First-principles data

Within PBE, tetragonal MnCoPd3Ni3 [P-4m2, tetragonal] (+1% biaxial (001) strain at constant perpendicular cell length) is found to have a magnetization M of 1.08 μ_B/atom.
Within PBEsol, Pt3Fe3Co2 [P-4m2] (on the lattice of Mn3Fe3Co2) is found to have a magnetization M of 1.31 μ_B/atom.
Within PBE+U, orthorhombic BaCo2Ge2O7 [Cmcm, orthorhombic] is found to have a magnetization M of 0.00 μ_B/atom.
MoSbF [P-6m2] was studied in rVV10, where its magnetization M equals 0.34 μ_B/atom.
tetragonal CeRu2Si2 [I4/mmm, tetragonal] (-3% uniaxial deformation along [100]) was studied in SCAN, where its magnetization M equals 0.19 μ_B/atom.
MnFePdNi5 [P4/mmm] (-0.75% biaxial strain in the (001) plane) was studied in PBEsol, where its magnetization M equals 1.19 μ_B/atom.
Within r2SCAN, yavapaiite (KFeS2O8) is found to have a magnetization M of 0.00 μ_B/atom.
Within PBE, Co2Ru2SiGe [P-6m2] (at 4 GPa) (remark: doubtful) is found to have a magnetization M of 0.06 μ_B/atom.